The C_Si–F_i complex in Si (charge +1, C1 but nearly Cs symmetry, atom: the defect's C, with 4 Si as neighbours) was studied in DFT (r2SCAN), where its on-site force constant (stiffest axis, with all other atoms held) equals 17.0 eV/Å², its on-site force constant (middle axis, with all other atoms held) equals 14.1 eV/Å² and its on-site force constant (softest axis, with all other atoms held) equals 12.2 eV/Å².